Ag1 Mg8 Sc2 in P4/mmm / r²SCAN / resistivity times mean free path along worst axis: 20.8 ×10⁻¹⁶ Ω m²
Hf1 Pd1 Sn1 in P6_3mc / r²SCAN / resistivity times mean free path along worst axis: 81.3 ×10⁻¹⁶ Ω m²
Br4 Cs2 Hg1 in P2_1/c / r2SCAN+rVV10 / formation energy: -1.44 eV per atom
Sc5 Se4 Si1 in I4/m / r²SCAN / permittivity at 633 nm (ε1): 5.6 / permittivity at 633 nm (ε2): 5.7
NaLi2InBr6 in R3 / r2SCAN+rVV10 / nearest neighbours (Li–Br): 2.65 Å / nearest neighbours (In–Br): 2.68 Å / nearest neighbours (Na–Br): 2.84 Å
Ag1 F6 Rb2 in I4/mmm / r²SCAN / distance to the next valence band of its spin: 1.09 eV
In1 Mn1 Rh2 in P4/mmm / r²SCAN / interband ε2 (0.5 eV): 36 / interband ε2 (0.75 eV): 25 / interband ε2 (1 eV): 21 / interband ε2 (1.25 eV): 23 / interband ε2 (1.5 eV): 22 / interband ε2 (2 eV): 17
I1 Li3 Te1 in P2_1/m / r2SCAN+rVV10 / energy above hull: 37 meV/atom / cohesive energy: 2.98 eV/atom / density: 3.39 g/cm³ / formation energy with spin-orbit coupling: -1.205 eV/atom
K1 O2 Pt1 in Cmcm / r²SCAN / cohesive energy with spin-orbit coupling: 3.99 eV/atom
Co1 O6 Ti1 W1 in P-31c / r2SCAN+U / Curie Weiss temperature: -30 K
Co1 I2 O6 in P2_1 / r²SCAN / electron mass (at 10° from [101]): 3.2 m_e / electron mass (along b): 5.5 m_e / electron mass (at 20° from a): 8.0 m_e
ordered BaCd0.5Zn0.5OSe in P3m1 / r²SCAN / r2SCAN gap without the coupling: 2.21 eV
Rb3NaCr2Cl9 in P-3m1 / r2SCAN+U+rVV10 shifted to the HSE06 gap / refractive index at 589 nm (across c): 1.55 / refractive index at 589 nm (along c): 1.39
La1 N1 P1 Ru1 in P4/nmm / r²SCAN / mean Bader charge (La): 1.76 e / mean Bader charge (Ru): -0.26 e / mean Bader charge (P): 0.46 e / mean Bader charge (N): -1.97 e
Am3 Mn2 O14 Sb3 in R-3m / r2SCAN+U / site moments (Am): 5.45 μB
Bi1 In1 Sr4 in Pmmn / r²SCAN / mean Bader charge (Sr): 1.20 e / mean Bader charge (In): -2.68 e / mean Bader charge (Bi): -2.13 e
Cu2Sn2Cl7 in C2/m / r2SCAN+rVV10 / volume: 26.0 Å³ per atom
Ba6 N1 P1 Sb2 in P2_1/c / r2SCAN+rVV10 / theoretical least direct gap: 0.89 eV / theoretical band gap with spin-orbit coupling: 0.87 eV
Pt8ZnAl2 in C2/m / r²SCAN / electrons per atom (filled shells, Pt 5d): 9.1 / band centre from the Fermi level (filled shells, Pt 5d): -3.48 eV / electrons per atom (filled shells, Zn 3d): 10 / band centre from the Fermi level (filled shells, Zn 3d): -7.29 eV / electrons per atom (filled shells, Al 3p): 2.2 / band centre from the Fermi level (filled shells, Al 3p): -5.03 eV
Br6 Cs1 In3 Tl2 in C2/m / r2SCAN+rVV10 / distance to the next valence band: 0.35 eV
Cr1 Mn1 Sc1 in I2_12_12_1 / r²SCAN / mean Bader charge (Sc): 1.41 e / mean Bader charge (Cr): -0.62 e / mean Bader charge (Mn): -0.79 e
TlCuF5 in C2/c / r2SCAN+U / electrons per atom (filled shells, F 2p): 5.6 / band centre from the valence band top (filled shells, F 2p): -2.77 eV
ordered Y3SiSe0.5S1.5 in C2/m / r²SCAN / band centre from the Fermi level (filled shells, S 3p): -4.98 eV
Hf3 Se1 in Cmcm / r²SCAN / colour CIELAB (L*): 79 / colour CIELAB (a*): -2 / colour CIELAB (b*): 5 / colour CIELAB (C*): 5
Cu2O(SeO3)-II / r²SCAN / elastic constant (C11): 122 GPa / elastic constant (C12): 47.7 GPa / elastic constant (C13): 45.3 GPa / elastic constant (C22): 108 GPa / elastic constant (C23): 30.1 GPa / elastic constant (C33): 79.7 GPa
Na1 O7 Ra1 Sc1 Si2 in P2_1/m / r²SCAN / field gradient Vzz (Sc): 0.92 ×10²¹ V/m² / field gradient's asymmetry (Sc): 0.54 / quadrupole coupling size (Sc): 4.88 MHz / highest NQR line (Sc): 1.01 MHz
Ga1 Hf2 Ni2 Sb1 in I-42d / r²SCAN / electron mass (in the ab plane): 0.51 m_e / electron mass (along c): 1.0 m_e
Hf3 Ni2 Sc1 in Pmc2_1 / r²SCAN / mean Bader charge (Sc): 1.43 e / mean Bader charge (Hf): 1.06 e / mean Bader charge (Ni): -2.31 e
H1 Li1 O3 P1 Tl1 in C2 / r2SCAN+rVV10 / elastic constant (C46): -2.4 GPa
C12H13NO3RuSi in P-1 / r2SCAN+rVV10 / quadrupole coupling size (Ru): 196 MHz / highest NQR line (Ru): 56.8 MHz / field gradient Vzz (Si): 2.71 ×10²¹ V/m² / field gradient's asymmetry (Si): 0.47
In1 Pt2 Rh1 Y3 Zn2 in Amm2 / r²SCAN / mean Bader basin volume (Y): 15.1 Å³ / mean Bader basin volume (Rh): 22.8 Å³ / mean Bader basin volume (Pt): 28.5 Å³ / mean Bader basin volume (Zn): 17.0 Å³ / mean Bader basin volume (In): 21.5 Å³
Eu1 Ni6 S8 in R-3 / r²SCAN / band centre from the Fermi level (filled shells, S 3p): -4.44 eV